DFT results

At the DFT (r2SCAN) level, the (110) facet of tetragonal TaCoAl2 intermetallic (No. 123) (6.0 Å thin film) shows a surface energy per unit area of 2.25 J/m².